Calculated properties

r²SCAN gives RbSbTeO6 in Imma, #74 a density of 5.42 g/cm³, an energy above competing phases of -87 meV/atom and a cohesive energy of 4.03 eV/atom.
r²SCAN+rVV10 gives Cs2Ag2Cu2TaVTe8 in P2_1, #4 a density of 5.91 g/cm³, an energy above competing phases of 28 meV/atom and a cohesive energy of 3.61 eV/atom.
r²SCAN+rVV10 predicts that Os3O8Br2 in I4/mmm, #139 has a density of 6.89 g/cm³, an energy above competing phases of 37 meV/atom, a cohesive energy of 4.87 eV/atom and a states at Fermi level of 0.46 per eV per atom.
r²SCAN gives Sn4As3Se in I4/mmm, #139 a density of 6.59 g/cm³, an energy above competing phases of 51 meV/atom, a cohesive energy of 3.14 eV/atom and a states at Fermi level of 0.33 per eV per atom.
r²SCAN+rVV10 gives Tl4Si2Te5Se in P-1 a density of 7.00 g/cm³, an energy above competing phases of 2 meV/atom and a cohesive energy of 3.17 eV/atom.
r²SCAN gives LiMgB2 in R3m, #160 a density of 1.79 g/cm³, an energy above competing phases of 67 meV/atom, a cohesive energy of 4.04 eV/atom and a states at Fermi level of 0.30 per eV per atom.
GGA-PBEsol gives Zr3B4C in R-3m, #166 a density of 6.35 g/cm³, an energy above competing phases of 21 meV/atom and a states at Fermi level of 0.11 per eV per atom.
r²SCAN+rVV10 gives Sb2TeS2 in R-3m, #166 a density of 5.36 g/cm³ and a cohesive energy of 3.00 eV/atom.
In experiments on MgSiN2 (Pna21), the density is 3.12 g/cm³ (X-ray density, X-ray powder diffraction). r²SCAN+rVV10 predicts that orthorhombic MgSiN2 in Pna21 has a density of 3.16 g/cm³, an energy above competing phases of -215 meV/atom and a cohesive energy of 5.48 eV/atom.
r²SCAN+U+rVV10 gives NaTi2BrCl8 in P2_1/m, #11 a density of 2.65 g/cm³ and an energy above competing phases of 11 meV/atom.
r²SCAN+rVV10 predicts that BiCd2SbI4 in P2/m has a density of 6.07 g/cm³, an energy above competing phases of 29 meV/atom and a cohesive energy of 2.23 eV/atom.
r²SCAN gives CaRhIr in Imma, #74 a density of 10.49 g/cm³, an energy above competing phases of 4 meV/atom, a cohesive energy of 5.37 eV/atom and a states at Fermi level of 0.83 per eV per atom.